Computed values

compound; case; theory; remark; O 1s binding energy shift without final-state effects, relative to the O average in the defect-free film [eV]; change in the atom's initial-state O 1s binding energy on introducing the defect [eV]
amorphous InGaZnO4; "O atom (bonded to 3 In; 2.46 Å from the defect) at an O vacancy (charge +2; the missing O was bonded to 3 In and 1 Ga; nearest metals In at 2.1 Å, Ga at 2.3 Å, In at 2.5 Å, In at 3.0 Å and Ga at 3.3 Å)"; DFT-r2SCAN; "not checked against measurements; a learned potential made the glass; includes a lasting rearrangement of the glass; without the cell's charged background, about 0.2 eV higher per unit of positive charge; with the core hole its sign may differ"; 0.24; 0.67